{"compound": "Tl6AsPO8", "space_group": "P3", "method": "r²SCAN", "CBM effective mass [m_0]": 0.41}